Cs2MgHg2Te4 (Ibam, No. 72) | DFT (r2SCAN) | calculated minimum direct band gap 1.85 eV
InVO2F4 (P2/c, No. 13) | hybrid DFT (HSE06) | calculated minimum direct band gap 3.27 eV | calculated E_g (with SOC) 3.27 eV